Simulation summary

At the r2SCAN level, a neutral H interstitial (H(i)) in tetragonal MgBaAsH (#129) (supercell of 32 atoms) shows a largest shift of a host atom of 0.123 Å.